formula, case, method, remark, result
the Σ3 (111)[1-10] symmetric tilt grain boundary in CsCl-type NiAl, "pulled along its normal at 0 K with the lateral lattice held, 32-site bicrystal 4.0 Å across at its narrowest with boundaries 14 Å apart, 450 eV cutoff", DFT (r2SCAN), not checked against measurements; usually a few % past an instability, maximum normal stress in a first-principles tensile test 25.2 GPa
protonolysis reaction SiH2Cl2(g) + (CH3)3CNH2(g) → SiH2ClNHC(CH3)3(g) + HCl(g), -, ωB97M-V//ωB97X-D3(BJ), this method missed its lab check on activation energies; the saddle lies below the separated products, enthalpy barrier at 298 K with respect to the free reactants on the singlet potential energy surface 13.8 kJ mol⁻¹